DFT results

According to r²SCAN, Pd2SnAs (P21/c) has a ρ of 9.17 g/cm^3, an energy above the lowest-energy combination of other phases of 47 meV per atom, an E_coh of 3.99 eV atom⁻¹ and a total density of states (TDOS) at E_F of 0.39 per eV per atom. According to r²SCAN, Zr7Ta8VC16 (P-1) (spin polarization neglected) has a volume of 12 Å3/atom. At the r²SCAN level, Zr3BeO (Cmcm) shows an elastic shear modulus of 80 GPa and a Young's modulus of 201 GPa. At the r²SCAN level, Nb3Mo7 (31-2) (C2/m) (remark: on (31−2), next to Mo and Nb) shows a r2SCAN activation energy for dissociation of adsorbed N2 of 0.88 eV, an E_ads(dissociated N2, adjacent fragments, r2SCAN) of -4.17 eV and a transition-state energy E_TS for dissociative adsorption of N2 (r²SCAN) of -1.417 eV. According to HSE06 with spin-orbit coupling where it matters, over all directions, GaGeO3 (R-3) has an effective mass of electrons of 0.75 mₑ. At the r²SCAN level, C15 YIr2 (Fd-3m) (slab: large) (remark: +1.84 eV and +1.96 eV on other faces) shows a ΔE(O*) − ΔE(CO*) computed with r2SCAN of 0.92 eV. According to r²SCAN, La2Ti2SiO9 (C2/m) has a ρ of 5.18 g/cm^3, an energy above the lowest-energy combination of other phases of -6 meV per atom and an E_coh of 6.91 eV atom⁻¹. According to HSE, BeCdSn2P4 (I-4) has a calculated electronic band gap of 1.6 eV.